Computed values

- InV3O9 (C2/c), (100) surface, slab: large: the study of adsorption in HSE06 (starting from r²SCAN's structures) adsorption energy of OH by HSE06 1.50 eV